Computed values

With PBEsol, we obtain for a 2D slab of VWS2Se2 (on the lattice of NbWS2Se2) (remark: doubtful: the average over energy may be far from the value at the Fermi level itself, and can even change the other way) a mean density of states in a window of roughly ±0.2 eV centred on EF of 0.448 states/eV per atom.
Calculations on GeSnO4 (space group F-43m) with MACE-MPA-0 (machine-learned potential) yield a formation energy from the elements of -1.5 eV per atom.
With LDA, we obtain for BN (space group P-6m2) (+1% uniaxial strain along [11-20]) an energy relative to the unstrained structure of 2.304 meV atom⁻¹ and a tension-positive uniaxial stress of 8.733 GPa.
Calculations on ordered Sn1.25Si0.75C (space group Pm, #6) with PBE yield a mean density of states in a window of roughly ±0.4 eV centred on EF of 0.120 states/eV per atom.